Simulation summary

Within GGA-PBE, ZrPt (space group Cmcm) is found to have an E_form of -1.11 eV/atom. Measurements on it find a formation enthalpy of -190 kJ/mol.

Within r2SCAN meta-GGA, Cr₂₃C₆ (space group Fm3̄m) is found to have an E_form of 0.09 eV/atom. In experiments on it, the formation enthalpy is -87.2 kcal/mol (298 K).

Within vdW-DF3-opt2, Tl2TeI6 (space group P21/c) is found to have an E_form of -0.37 eV/atom.

hexagonal pentatitanium trisilicide was studied in OFR2, where its E_form equals -0.77 eV/atom. As measured, it has a formation enthalpy of -138.5 kcal/mol (298 K).